First-principles data

We ran DFT (PBEsol) on the band of the scissor of BH2 bonded to two Ge (one mode per cell) at the reacting site after the step BH3(g) → BH2* + H* (at the two atoms of one dimer (bare Ge and bare Ge)) on clean Si(001)-2×1 (2.4 nm² cell) (remark: the product may have lower forms) and found that its harmonic wavenumber is 1017 cm-1.

We ran HSE06 (partly with r2SCAN force constants) + T-matrix and Boltzmann transport on Sn on Al's site in AlSb (F-43m) (charge +1, no free-carrier scattering, 1e20 defects/cm³) (remark: the same calculation in r2SCAN missed its lab check on dopants that give free carriers; the defect's scattering is probably a little low) and found that its mean phonon-defect scattering rate from the force-constant change alone (0.5 THz) is 0.0025 ns⁻¹, its mean phonon-defect scattering rate from the force-constant change alone (1 THz) is 0.071 ns⁻¹, its mean phonon-defect scattering rate from the force-constant change alone (1.5 THz) is 0.76 ns⁻¹, its mean phonon-defect scattering rate from the force-constant change alone (2 THz) is 8.4 ns⁻¹ and its mean phonon-defect scattering rate from the force-constant change alone (3 THz) is 5.7 ns⁻¹.

When *Al(C2H5)3Cl → *Al(C2H5)3 + *Cl on the Al/Rh-terminated RhAl(110) facet is calculated with rev-vdW-DF2 (remark: this method puts whole depositions too far uphill), the reaction energy (each species adsorbed separately) is -0.61 eV.

When the reaction [C4H12NSi]* + Ru(dmbd)(CO)3 → [C4H12NSi]Ru(dmbd)(CO)2* + CO (Ru(dmbd)(CO)3 = tricarbonyl(2,3-dimethylbutadiene)ruthenium) at a full inhibitor layer of bis(dimethylamino)dimethylsilane (bound by SiMe2(NMe2)2 + H* → SiC4H12N* + C2H7N; 2.1 per nm²) on amorphous SiO2 with 4.1×10¹⁴ OH/cm² (A = 1.45 nm² per cell) is calculated with r2SCAN+rVV10 (remark: not checked against measurements; one patch of a glass that a learned potential made; the slab has a lower form), the reaction energy (from the separated reactants to the adsorbed products) is 0.52 eV and the reaction energy (from the separated reactants to the separated products) is 0.69 eV.

We ran r2SCAN on r2SCAN+rVV10 geometries on La on the Hf sublattice paired with a missing O atom at the 180° ferroelectric domain wall on (010) in polar orthorhombic (Pca2₁) HfO2 (Pbca-type wall reversing the tetragonal pattern but keeping polar-layer registry, q = +1 complex involving a 3-coordinate O site, at (0, 0, 0) and (0.25, -0.25, -0.25) in the paraelectric parent cell, one per 53 Å² of wall) (remark: not checked against measurements; the defect's form is only metastable; uncorrected for its images' field, which can attract the wall; the defect changes its form as the wall passes) and found that its size of its energy difference between the two domains is 0.321 eV.

When the gas-phase reaction Ru(CO)5 → Ru(CO)4 + CO is calculated with ωB97M-V//PBE0-D3(BJ) (remark: this method missed its lab check), the reaction enthalpy at 298 K is 125.8 kJ/mol.

When polar o-phase HfO2 (Pca2_1) doped with Sc on 6.25% of cation sites, with 1.56% of the O sites vacant for charge compensation and a further 1.56% vacant uncompensated (0 GPa, Hf30Sc2O62 quasirandom supercell, single configuration) is calculated with DFT (r2SCAN) (remark: not checked against measurements), the lattice constant a is 5.235 Å, the lattice constant b is 5.026 Å and the lattice constant c is 5.063 Å.

We ran r2SCAN+rVV10 on P21/c HfO2 with 6.25% Y on the cation sublattice, 1.56% compensating vacancies on the O sublattice and sequential dopant filling of adjacent (010) cation planes (indexed in the polar cell) (Hf30Y2O63 supercell, cell shape and volume relaxed to zero stress) and found that its mean Bader charge of Y is 2.23 e, its mean Bader charge of Hf is 2.72 e and its mean Bader charge of O is -1.36 e.

We ran r2SCAN+rVV10 on Rh_3 on graphene (lowest in energy among the heaped or upright isomers) and found that its shortest Rh-Rh distance within the cluster is 2.37 Å, its shortest distance to a surface C atom is 2.18 Å, its net Bader charge on the cluster is 0.32 e, its net Hirshfeld spin moment on the cluster is 4.8 μB and its adhesion energy against the free cluster frozen in this shape (positive if bound) is 1.82 eV.

We ran r2SCAN + Boltzmann transport with a constant mean free path on tetragonal Ta5Ga3 intermetallic (I4/mcm) (structure optimized with r2SCAN) (remark: this method missed its lab check; so anisotropic that a polycrystal's value can lie far from the mean) and found that its apparent carrier density from the size of the mean Hall coefficient at 295 K is 1.19 ×10²² cm⁻³ and its Hall mobility at 295 K per nm of mean free path is 2.39 cm²/(V s).

When Ir self-diffusion along the coincidence interface of Ir(111) with Al-terminated α-Al2O3(0001) (domain-matched at 3:1 surface unit cells, 30° twist, Al2O3 carrying strains of -1.1% and -1.1%) is calculated with RPBE (remark: the same calculation in r2SCAN missed its lab check; an idealized interface; the cell's two interfaces act on each other across the thin layer), the activation energy including any defect formation (along [-101]) is 3.10 eV, the activation energy including any defect formation (along [1-21]) is 3.10 eV and the activation energy in the easiest direction minus the bulk's is -0.97 eV.

When the reaction Hf-O + H2O → Hf-OH + H-O of one molecule with one Hf-O bond in amorphous Hf2Si2O5N2 network (for one 2.21 Å Hf–O bond chosen for its low-energy transition state, attacked Hf coordinated by 6 O, leaving O by 3 Hf, Hf–O–Hf angles 99° and 137° to that bond) is calculated with r2SCAN on r2SCAN+rVV10 geometries (remark: barely checked against measurements; a learned potential made the glass; other bonds change too; probably about 0.2 eV too low, to judge by coupled cluster on molecules; the search is unsure in glasses with a metal; the attacked bond doesn't fully break), the transition-state energy (relative to the free gas and the empty glass) is -0.76 eV and the activation barrier (from the molecule's lowest state beside the bond) is 0.79 eV.

When the gas-phase reaction Cu(acac)2 → Cu(acac) + acac (acac: acetylacetonato) is calculated with a collision-limit estimate on PBE0-D3(BJ) (remark: not checked against measurements), the log10 of an upper bound on the high-pressure rate constant in s⁻¹ (200 °C) is -13.1, the log10 of an upper bound on the high-pressure rate constant in s⁻¹ (300 °C) is -7.2 and the log10 of an upper bound on the high-pressure rate constant in s⁻¹ (400 °C) is -3.1.

When an ordered monolayer of the carboxylic acid C12H24O3 (R-COOH → RCOO* + H*, R = 11-hydroxyundecyl, H* on a surface anion) on bare monoclinic WO3(001) is calculated with r2SCAN+rVV10 on rev-vdW-DF2 geometries (remark: this kind of calculation missed its lab check; at one density or more, protons moved, so the layer isn't quite the equation's product), the packing density with the lowest energy per molecule (out of 1.84 and 3.69) is 3.69 molecules/nm².

We ran PBE0-D3(BJ) on r2SCAN+rVV10 geometries on the reaction Hf-O + HF → Hf-F + H-O of one molecule with one Hf-O bond in amorphous HfO2 (at one 1.92 Å bond picked for a low transition state and for a low product, with the attacked Hf bonded to 7 O, and the leaving O to 2 Hf at an angle of 113° to the bond) (remark: a learned potential made the glass; the molecule falls apart with no barrier; the attacked bond doesn't fully break) and found that its calculated gap of the cell at Γ (in the product) is 6.50 eV.

We ran PBE0-D3(BJ)/SMD//B3LYP-D4 on the aqueous reaction SiF3-OB(OH)3⁻ + HF (Si–O cleavage, cluster model of borosilicate glass) (explicit solvation by 3 further H2O, 1 mol dm⁻³ etchant, by an associative mechanism) (remark: this method missed its lab check; in ωB97M-V/SMD it lies below a neighboring minimum, so is no barrier from that side) and found that its Gibbs energy of the fourth transition state relative to the separated reactants (H transfer, 25 °C) is -16.6 kJ/mol.

When nitrogen substituting for oxygen in amorphous InGaZnO4 generated with a cooling rate of 270 K/ps (charge 0, bonds r(Zn–N) = 1.92 Å and 1.97 Å, r(In–N) = 2.10 Å) is calculated with DFT (r2SCAN) (remark: a learned potential made the glass), the Bader charge of that N is -1.10 e.

We ran r2SCAN+rVV10 on the reaction Si-H + HCl → Si-Cl + H2 of one molecule with one Si-H bond in hydrogenated amorphous silicon carbide (a-SiC:H, 42 at.% H, Si40C44H60 cell) (minimum encountered when sampling such bonds) (remark: barely checked against measurements; the glass is a bond-switching model; probably about 0.2 eV too low, to judge by coupled cluster on molecules) and found that its transition-state energy (relative to the free gas and the empty glass) is 0.69 eV.

When Ge–H bond cleavage in the germanium cluster model GeH2(GeH3)-H by HF2⁻ in aqueous solution (3 additional explicit water molecules, 1 M etchant, direct pathway without adduct formation) is calculated with r2SCAN-D4/SMD//B3LYP-D4 (remark: this method missed its lab check; the change with temperature is unreliable; ωB97M-V's barriers for Ge and SiGe are far above those from measured etch rates), the log10 of the Eyring rate per bond in s⁻¹ (80 °C, 1 mol/L of etchant) is -6.2.

When randomly distributed substitutional Si on Cu sites in cubic copper (Cu) (Fm-3m) (5.8 defects per 100 lattice sites, static lattice, directionally averaged) is calculated with LDA + Kubo-Greenwood on PBEsol geometries (remark: not checked against measurements), the residual resistivity is 14.5 μΩ cm and the residual resistivity per defect concentration is 2.5 μΩ cm per % of sites.

When the gas-phase dissociation GeH2Ph⁺ → GeH2 + Ph⁺ is calculated with ωB97M-V//ωB97X-D3(BJ) (remark: not checked against measurements), the dissociation energy at 0 K is 3.89 eV.

We ran ωB97M-V/SMD//B3LYP-D4 with 12 explicit outer waters on the displacement of H2O from neutral [MoF5(H2O)] by F⁻ in water to give the [MoF6]⁻ anion (remark: this method missed its lab check; the method's mean absolute error on like measurements is 1.8 log units) and found that its log10 of the binding constant at 25 °C is 2.7 and its standard Gibbs energy of reaction at 25 °C is -15.4 kJ/mol.

When the Al-for-Hf substitution at a (011)-plane 90° domain wall with head-to-tail polarization in the Pca2_1 phase of HfO2 (twin law (a,c,b) exchanging the b and c axes, defect in the -1 charge state at (0, 0, 0) of the nonpolar parent structure, one every 74 Å² of wall, wall migration path keeping each O in its own cation tetrahedron) is calculated with PBEsol on r2SCAN+rVV10 geometries (remark: not checked against measurements; the periodic cell distorts the wall's potential step; the wall slides freely from some places; uncorrected for its images' field, which can attract the wall), the barrier for the wall to step through the defect (easier direction) is 0.006 eV, the barrier for the wall to step through the defect (harder direction) is 0.227 eV, the highest overall climb for the wall to pass the defect (easier direction) is 0.353 eV and the highest overall climb for the wall to pass the defect (harder direction) is 0.385 eV.

We ran LAK on r2SCAN geometries on an In atom (bonded to 5 O; 3.54 Å from the defect) at interstitial H (charge -1; as a hydroxyl; nearest metals In at 2.6 Å, In at 2.7 Å, In at 3.0 Å, In at 3.1 Å and In at 3.2 Å) in amorphous form of In2O3 (remark: such values missed their lab check, which had only other elements; a learned potential made the glass; it may ionize in a larger cell; metals trap two of the electrons, and in HSE06 such forms are almost never as stable as charge +1; includes a lasting rearrangement of the glass) and found that its quadrupole coupling C_Q of ¹¹⁵In is 121 MHz.